Calculated properties

Formula & Symmetry & Theory & Result \\
\hline
K$_2$BeGeSe$_4$ & I$\bar{4}$ & HSE06 hybrid DFT & calculated direct gap E$_g$^dir 3.06 eV; calculated fundamental gap including spin–orbit effects 2.81 eV \\
KAlP4O12 & C2/m & HSE06 hybrid DFT & calculated direct gap E$_g$^dir 7.26 eV; calculated fundamental gap including spin–orbit effects 7.26 eV \\
Cu$_2$NiTi$_3$(PO$_4$)$_6$ & P1 & HSE06 hybrid DFT & calculated direct gap E$_g$^dir 2.66 eV \\
K$_3$Bi$_2$NpTe$_6$ (potassium bismuth neptunium telluride) & C2/m & HSE06 hybrid DFT & calculated direct gap E$_g$^dir 2.34 eV \\
K$_2$CaH$_3$F & Immm & HSE06 hybrid DFT & calculated direct gap E$_g$^dir 4.51 eV; calculated fundamental gap including spin–orbit effects 4.43 eV \\
CuTiF$_6$ (copper titanium fluoride) & I4/mmm & HSE06 hybrid DFT & calculated direct gap E$_g$^dir 4.34 eV \\
MgHg$_2$Cd$_2$Te$_5$ (magnesium mercury cadmium telluride) & I$\bar{4}$m2 & GW (G0W0@r²SCAN) & calculated direct gap E$_g$^dir 1.18 eV; quasiparticle weight at the valence band maximum 0.75; Z$_{CBM}$ 0.77; calculated fundamental gap including spin–orbit effects 0.94 eV; calculated min. direct gap (incl. SOC) 0.94 eV \\
Ag(O2)2F & C2/m & r²SCAN+rVV10 & calculated direct gap E$_g$^dir 1.16 eV \\
Cl₆InK₂Rb & R3, #146 & HSE06 hybrid DFT & calculated direct gap E$_g$^dir 5.41 eV; calculated fundamental gap including spin–orbit effects 5.31 eV \\
CdIn$_2$I$_2$Cl$_2$ & C2/m & HSE06 hybrid DFT & calculated direct gap E$_g$^dir 2.79 eV; calculated fundamental gap including spin–orbit effects 2.72 eV; calculated min. direct gap (incl. SOC) 2.77 eV \\
NaSi & C2/c & HSE06 hybrid DFT & calculated direct gap E$_g$^dir 1.77 eV; calculated fundamental gap including spin–orbit effects 1.67 eV \\
CmAsO$_3$ & P2$_1$/m & HSE06 hybrid DFT & calculated direct gap E$_g$^dir 3.96 eV; calculated fundamental gap including spin–orbit effects 3.87 eV \\